We ran rev-vdW-DF2//r2SCAN+rVV10 on SiHMe3 adsorbed on bare monoclinic HfO2(-111) (intact molecule, surface coverage 0.76 nm^-2) (remark: not checked against measurements) and found that its adsorption energy (negative if bound) is -0.75 eV. We ran r2SCAN+rVV10 on benzaldehyde adsorbed on amorphous SiO2 with 4.1 Si-CH3 per nm² (intact molecule, surface coverage 0.69 nm^-2) (remark: not checked against measurements; one small patch, and a learned potential made the glass; at best metastable, as a reacted form is lower in r2SCAN+rVV10) and found that its adsorption energy (negative if bound) is -0.75 eV. When AlEt3 adsorbed on Si(111), with one H on each top Si atom (intact molecule, surface coverage 0.87 nm^-2) is calculated with ωB97M-V//r2SCAN+rVV10 (remark: not checked against measurements; counts from the monomer, though the vapour can be largely dimers), the adsorption energy (negative if bound) is -0.67 eV. We ran r2SCAN+rVV10 in VASP on GaCl3 adsorbed on amorphous Al2O3 with 7.2 OH per nm² (coverage 0.90 per nm², intact) (remark: not checked against measurements; one small patch, and a learned potential made the glass; counts from the monomer, though the vapour can be largely dimers; the surface is metastable, as it has a lower form; a bond of the surface opens) and found that its adsorption energy (negative if bound) is -2.25 eV. When NH<sub>2</sub> on the fluorinated rutile TiO<sub>2</sub>(110) surface carrying 5.2 terminal and 5.2 bridging F atoms per nm² (intact molecule, surface coverage 0.87 nm^-2) is calculated with rev-vdW-DF2//r2SCAN+rVV10 (remark: not checked against measurements; depends on the slab's thickness; the surface is metastable, as it has a lower form), the adsorption energy (negative if bound) is -0.51 eV. We ran r2SCAN+rVV10 on SiMe3(OH) adsorbed on β-Si3N4(0001) with 6.0 NH2 and 6.0 NH per nm² (intact molecule, surface coverage 0.67 nm^-2) (remark: not checked against measurements) and found that its adsorption energy (negative if bound) is -0.67 eV. When SiH3(NEt2) adsorbed on TiN(111), with a full layer of NH in the places of the next N (intact molecule, surface coverage 1.08 nm^-2) is calculated with r2SCAN+rVV10 (remark: not checked against measurements; an idealized termination), the adsorption energy (negative if bound) is -0.59 eV. We ran rev-vdW-DF2 on Ru(10-11) with adsorbed CH<sub>3</sub>NCCH<sub>2</sub> (remark: this method missed its lab check) and found that its adsorption energy (negative if bound) is -3.52 eV and its formation energy (against CH4(g), NH3(g) and H2(g)) is 1.59 eV.